We ran r2SCAN+rVV10 on TiI4 on a (2×2)-O overlayer at hcp hollows on Ru(0001), θ_O = 1/4 ML (molecularly adsorbed at 0.99 per nm²) (remark: partly dissociated, with a bond stretched by over 18%; at best metastable, as a reacted form is lower in r2SCAN+rVV10; a bond of the surface opens) and found that its adsorbate net charge from Bader analysis is 0.45 e and its work function change upon adsorption is -0.12 eV. We ran r2SCAN+rVV10 on AlMe2Cl adsorbed on GaN(0001), with three Cl for every four top Ga atoms (molecularly adsorbed at 0.95 per nm²) (remark: the slab has an unscreened polarization field; at best metastable, as a reacted form is lower in r2SCAN+rVV10; a bond of the surface opens) and found that its adsorbate net charge from Bader analysis is 0.35 e and its vacuum level shift ΔE_vac due to adsorption is 0.07 eV. We ran rev-vdW-DF2 on PF3(ads) on O-precovered Rh(111) with an O areal density of 6.0 × 10^14 cm⁻² (in-plane cell area 1.01 nm²) and found that its q_ads (Bader) is 0.20 e, its adsorption-induced work function change is -0.10 eV and its highest unscaled harmonic adsorbate frequency ω_max is 856 cm-1. When H2S on 1 ML H-capped Si(111) (one H atop each top Si) (molecularly adsorbed at 0.87 per nm²) is calculated with r2SCAN+rVV10, the adsorbate net charge from Bader analysis is -0.01 e and the vacuum level shift ΔE_vac due to adsorption is 0.03 eV. We ran r2SCAN+rVV10 on HBr adsorbed on the clean C54 TiSi2(001) surface (molecularly adsorbed at 0.64 per nm²) (remark: the thin slab distorts; the surface is metastable, as it has a lower form; at best metastable, as a reacted form is lower in r2SCAN+rVV10) and found that its adsorbate net charge from Bader analysis is -0.03 e and its work function change upon adsorption is -0.26 eV. We ran rev-vdW-DF2 on CH3NHCCH2 adsorbed on the Ni (111) facet and found that its q_ads (Bader) is -0.26 e, its adsorption-induced work function shift Δφ for a surface area of 0.85 nm² per adsorbate is -1.17 eV and its highest unscaled harmonic adsorbate frequency ω_max is 3350 cm-1. We ran r2SCAN+rVV10 on EtOH adsorbed on amorphous InGaZnO4 with 6.9 OH per nm² (coverage 0.86 per nm², intact) (remark: one small patch, and a learned potential made the glass; the surface is metastable, as it has a lower form) and found that its adsorbate net charge from Bader analysis is 0.00 e and its vacuum level shift ΔE_vac due to adsorption is -0.31 eV. When TiN(111) with a full layer of O in place of the next N layer, with adsorbed XeF2 (molecularly adsorbed at 1.08 per nm²) is calculated with r2SCAN+rVV10 (remark: an idealized termination; at best metastable, as a reacted form is lower in r2SCAN+rVV10), the adsorbate net charge from Bader analysis is 0.00 e and the work function change upon adsorption is -0.02 eV. We ran rev-vdW-DF2 on Al(CH3CH(CH2)CH3)(iPr-amd) adsorbed on Al/Ni-terminated NiAl(110) (iPr-amd: N,N'-diisopropylacetamidinate) and found that its q_ads (Bader) is 0.37 e, its adsorption-induced work function shift Δφ for a surface area of 1.64 nm² per adsorbate is -1.04 eV and its highest unscaled harmonic adsorbate frequency ω_max is 3051 cm-1. When ClF3-adsorbed α-cristobalite SiO2 (101) surface, 4.9 single silanol groups/nm² (molecularly adsorbed at 0.61 per nm²) is calculated with r2SCAN+rVV10 (remark: at best metastable, as a reacted form is lower in r2SCAN+rVV10), the adsorbate net charge from Bader analysis is -0.09 e and the vacuum level shift ΔE_vac due to adsorption is 0.00 eV. When EtSH adsorbed on β-Si3N4(0001) with 6.0 OH and 6.0 NH per nm² (molecularly adsorbed at 0.67 per nm²) is calculated with r2SCAN+rVV10 (remark: the surface is metastable, as it has a lower form), the adsorbate net charge from Bader analysis is 0.04 e and the vacuum level shift ΔE_vac due to adsorption is -0.18 eV. When HCO on Co/Si-terminated CoSi(100) is calculated with rev-vdW-DF2 (remark: some starts fell apart, so it may be short-lived), the q_ads (Bader) is -0.75 e, the adsorption-induced work function shift Δφ for a surface area of 1.17 nm² per adsorbate is -0.04 eV and the highest unscaled harmonic adsorbate frequency ω_max is 2896 cm-1.